Within r²SCAN+U, NaV2O4 (Ama2, no. 40) is found to have a D_calc of 4.48 g/cc and an energy above the convex hull of competing phases of 24 meV/atom.

Within r2SCAN, filled skutterudite ThRu4P12 is found to have an E_f of -0.78 eV/atom.